Simulation summary

r2SCAN+D3(BJ)-ATM run on V6PtGa in Pm-3, neutral V vacancy, 32-atom cell, from the pure elements finished: formation energy = 2.6 eV